DFT results

formula	symmetry	method	shear modulus (Hill average) [GPa]	Young's modulus (Hill average) [GPa]	elastic constant C11 [GPa]	elastic constant C12 [GPa]	elastic constant C44 [GPa]	Poisson's ratio (Hill average)
ScNi4Ag	F-43m	PBEsol	86.45	222.6	274.4	124.4	95.06	0.287